[ωB97M-V/SMD//B3LYP-D4] second transition state in the aqueous cleavage of the Ge-Ge bond of Ge(GeH3)(OH)2-GeH3 (a cluster model of germanium) by HF, 2 further explicit waters, etchant at 1 mol/L, direct path with no adduct; at this point: H transfer: intrinsic atomic orbital partial charge on the central germanium atom = 1.40 e, net atomic charge of the leaving Ge from IAO population analysis = -0.24 e
[ωB97M-V/SMD//B3LYP-D4] third transition state in the aqueous cleavage of the Ge-Ge bond of Ge(GeH3)(OH)2-GeH3 (a cluster model of germanium) by OH⁻, 1 further explicit water, etchant at 1 mol/L, associative path; at this point: H transfer: intrinsic atomic orbital partial charge on the central germanium atom = 1.33 e, net atomic charge of the leaving Ge from IAO population analysis = -0.06 e
[ωB97M-V/SMD//B3LYP-D4] third transition state in the aqueous cleavage of the Ge-Si bond of Ge(OH)2-Si on an edge of a ten-atom cage cut from silicon and capped with H, as on a (100) face, with Si elsewhere (a cluster model of SiGe) by HF, 3 further explicit waters, etchant at 1 mol/L, associative path; at this point: 2 H transfers: intrinsic atomic orbital partial charge on the central germanium atom = 1.39 e, net atomic charge of the leaving Si from IAO population analysis = -0.18 e
[ωB97M-V/SMD//B3LYP-D4] third TS in the Ge-Si bond-breaking reaction between NH2O⁻(aq) and the SiGe model cluster GeH(OH)2-SiH3, 3 further explicit waters, etchant at 1 mol/L, associative path; at this point: H transfer: intrinsic atomic orbital partial charge on the central germanium atom = 1.45 e, net atomic charge of the leaving Si from IAO population analysis = -0.02 e
[ωB97M-V/SMD//B3LYP-D4] the second transition state in the aqueous cleavage of the Ge-Si bond of GeH2(SiH3)-SiH3 (a cluster model of SiGe) by F⁻, 2 further explicit waters, etchant at 1 mol/L, direct path with no adduct; at this point: H transfer: intrinsic atomic orbital partial charge on the central germanium atom = 0.67 e, net atomic charge of the leaving Si from IAO population analysis = -0.05 e
[ωB97M-V/SMD//B3LYP-D4] second intermediate in the aqueous cleavage of the Ge-Ge bond of Ge(GeH3)(OH)F-GeH3 (a cluster model of germanium) by F⁻, 3 further explicit waters, etchant at 1 mol/L, associative path; at this point: with the bond broken and a new group on the center: intrinsic atomic orbital partial charge on the central germanium atom = 1.42 e, net atomic charge of the leaving Ge from IAO population analysis = -0.40 e